Simulation summary

SCAN+rVV10 gives Cd3MgS3Se (Pmm2) (remark: doubtful: it includes the strain energy of another functional's geometry) a total-energy difference E − E(ordered Pmmm) of -4.586 meV per atom.
r2SCAN gives WVTa4 (P4mm) (remark: doubtful) a total-energy difference E − E(ordered Pmmm) of -1.233 meV per atom.